First-principles data

Pb2 Te3 (space group C2/c) by r²SCAN+rVV10 => me* 0.33 m₀
Li1 O4 Si1 Y1 (space group P21/c) by r²SCAN => me* 0.64 m₀
CaP (calcium monophosphide) (space group P-6m2) by r²SCAN => me* 0.27 m₀
Tl2HgZrCl6 (space group R3) by r²SCAN+rVV10 => me* 6.20 m₀
H (space group P63/mmc) by r²SCAN+rVV10 => me* 0.79 m₀
F9 O3 V4 (space group P1) by r²SCAN+U => me* 20.00 m₀
Rb2Be(SO4)2·2H2O (space group P21/c) by r²SCAN => me* 0.56 m₀
As2 Ba1 Ge1 (space group C2/c) by r²SCAN+rVV10 => me* 0.42 m₀